Calculated properties

| crystal | space group | case | theory | remark | result |
|---|---|---|---|---|---|
| HfO₂ | Pca2₁, No. 29 | Nᵢ defect | HSE | further charges may be stable | (+3/+1) transition level above the valence band 1.41 eV; (+3/+1) transition level below the conduction band 4.68 eV; (+1/0) donor level above the valence band 2.20 eV; (+1/0) donor level below the conduction band 3.89 eV; (0/-1) acceptor level above the valence band 2.86 eV; (0/-1) acceptor level below the conduction band 3.23 eV |
| κ-Al₂O₃ | - | V_Al defect, 4a (0.18, 0.35, 0.2), allowed μi giving the lowest defect ΔHf | r²SCAN with HSE06 band edges | - | formation energy with the Fermi level at midgap 0.40 eV |